DFT results

YPtGe2 (Immm) by r2SCAN+SOC (remark: The undoped crystal's own electrons and holes change the coefficient by 10 μV/K or more up to 10²¹ per cm³ at 300 K, up to 10²¹ at 600 K and up to 10²¹ at 900 K, and the second set's often at heavier doping and lower temperature too. Those values hang on the overlap, and on giving electrons and holes the same relaxation time. HSE06 gives these bands no gap) -> a-axis Seebeck coefficient αa (undoped, T = 300 K) 7 μV/K, intrinsic Seebeck coefficient along the b axis at 300 K 7 μV/K, intrinsic Seebeck coefficient along the b axis at 600 K 7 μV/K, intrinsic Seebeck coefficient along the b axis at 900 K 6 μV/K
tetragonal Ru2Si3 (P-4c2) by HSE06+SOC -> a-axis Seebeck coefficient αa (undoped, T = 900 K) 20 μV/K